trigonal In2GaAl3As6 [P3m1, #156], Sn-for-In substitution (SnIn) (site 2 of 2), 1 out of 8 by r²SCAN (remark: doubtful) => substitution energy 1.32 eV
rhombohedral In6GaN7 [R-3, #148], Y-for-In substitution (YIn), 1 out of 12 by r²SCAN => substitution energy -4.20 eV
Mn5Si3-type Y5Si3, Pd-for-Si substitution (PdSi), 1 out of 12 by r²SCAN => substitution energy 0.72 eV
triclinic ZrSnS2Se2 [P-1, #2], Al-for-Sn substitution (AlSn), 1 out of 4 by rVV10 => substitution energy -0.77 eV
cubic Sc4Os7Ge6 [Im-3m, #229], Ti-for-Sc substitution (TiSc), 1 out of 8 by r²SCAN => substitution energy 0.39 eV
Cd7Se3Te4 [R3m], Br substituting for Te (site 1 of 4), 1 in 12 by HSE06 (remark: doubtful: it includes the strain energy of another functional's geometry) => substitution energy 0.52 eV
monoclinic Hg2PCl2 [C2/m, #12], Al-for-Hg substitution (AlHg) (next to 1 Cl and 1 P), 1 out of 12 by r2SCAN+D4 (remark: doubtful: it includes the strain energy of another functional's geometry) => substitution energy -1.67 eV
orthorhombic VSe [Cmcm, #63], Nb-for-vanadium substitution (Nb_V), 1 out of 16 by r²SCAN (remark: doubtful: the run may have ended in a false, metastable or unconverged electronic or spin state) => substitution energy 1.61 eV
cubic BaYB12 [Fm-3m, #225], La-for-Ba substitution (LaBa), 1 out of 4 by LDA (remark: doubtful: it includes the strain energy of another functional's geometry) => substitution energy -0.86 eV
tetragonal Mg4Pd3In [P4/mmm, #123], Sn-for-Mg substitution (SnMg), 1 out of 16 by rVV10 (remark: doubtful: it includes the strain energy of another functional's geometry) => substitution energy 0.62 eV
orthorhombic Ga3AlP2As2 [Amm2, #38], Ge-for-As substitution (GeAs), 1 out of 8 by PET-OMAD-S (machine-learned potential) => substitution energy 1.26 eV
Y3Ag2Al7 [C2/m], Ni substituting for Al (6-fold site), 1 in 21 by GAM (remark: doubtful: it includes the strain energy of another functional's geometry) => substitution energy -0.30 eV
SC16 GaAs, Si-for-Ga substitution (SiGa), 1 out of 32 by GAM (remark: doubtful: it includes the strain energy of another functional's geometry) => substitution energy 0.72 eV
Ti2Ir2Au [P4/mbm], Co substituting for Ir, 1 in 12 by PET-OMat-S (machine-learned potential) => substitution energy 0.76 eV
monoclinic Mo2Re2S5Te3 [Pm, #6], O-for-S substitution (OS) (site 4 of 5), 1 out of 10 by r2SCAN+rVV10 => substitution energy -0.72 eV
L12 TiPd3 [Pm-3m, #221], vanadium-for-Ti substitution, 1 out of 8 by HSE06 (remark: doubtful: it includes the strain energy of another functional's geometry) => substitution energy 0.54 eV
monoclinic HfTaVSi6 [P2, #3], Ga-for-Si substitution (Ga_Si) (next to 1 Hf, 5 Si, 1 Ta and 3 V), 1 out of 24 by SevenNet-0 (machine-learned potential) => substitution energy 0.29 eV
rhombohedral La8PtAs3Te4 [R-3m, #166], Se-for-Te substitution (SeTe) (site 1 of 2), 1 out of 8 by HSE06 => substitution energy -0.49 eV
cubic NaPt3O4 [Pm-3n, #223], Sn-for-Pt substitution (SnPt), 1 out of 12 by r2SCAN+rVV10 => substitution energy -1.97 eV
orthorhombic K2LiSb [Cmcm, #63], Co-for-Li substitution (CoLi), 1 out of 8 by SevenNet-l3i5 (machine-learned potential) => substitution energy 1.85 eV
TiS2 [I41/amd], C substituting for S, 1 in 16 by vdW-DF2 => substitution energy 4.24 eV
monoclinic Ta2Nb4As3P3 [C2, #5], Sb-for-P substitution (SbP) (next to 3 Nb and 3 Ta), 1 out of 9 by SG4 (remark: doubtful: it includes the strain energy of another functional's geometry) => substitution energy 2.51 eV
Zr5Cu2Al [C2/m], Ga substituting for Al, 1 in 4 by PBEsol (remark: doubtful: it relaxed to a cell whose proportions differ from the given one's by over 8%) => substitution energy -0.20 eV
tetragonal GeTe2 [I-4, #82], Ga-for-Ge substitution (GaGe), 1 out of 10 by HSE06 (remark: doubtful: it includes the strain energy of another functional's geometry) => substitution energy -0.36 eV
trigonal YSc2Al3N6 [P-3m1, #164], C-for-N substitution (CN) (next to 6 Al), 1 out of 24 by r²SCAN (remark: doubtful: it includes the strain energy of another functional's geometry) => substitution energy 3.74 eV
hexagonal YInO3 [P63cm, #185], P-for-O substitution (PO) (site 3 of 4), 1 out of 18 by SevenNet-0 (machine-learned potential) => substitution energy 6.00 eV
monoclinic KLaTi2O6 [C2/m, #12], S-for-O substitution (SO) (4-fold site), 1 out of 18 by PBEsol => substitution energy 2.86 eV
monoclinic MgAuAg3 [C2/c, #15], Al-for-Mg substitution (AlMg), 1 out of 6 by PET-MAD-S 1.6 (machine-learned potential) => substitution energy 0.58 eV
tetragonal Ti5RhPd4 [P4/mmm, #123], Hf-for-Ti substitution (HfTi) (site 3 of 3), 1 out of 20 by r2SCAN-L (remark: doubtful: it includes the strain energy of another functional's geometry) => substitution energy 0.02 eV
ZrSn3S4Se4 [Cm], In substituting for Sn (next to 2 S and 4 Se), 1 in 6 by N12 => substitution energy 0.49 eV
trigonal Sr6AgCu [P-31c, #163], Cd-for-Ag substitution (CdAg), 1 out of 4 by optB88-vdW (remark: doubtful: it includes the strain energy of another functional's geometry) => substitution energy 0.29 eV
monoclinic In7GaTe4Se4 [Pm, #6], P-for-Te substitution (PTe) (site 1 of 4), 1 out of 8 by LDA (remark: doubtful: it includes the strain energy of another functional's geometry) => substitution energy 1.08 eV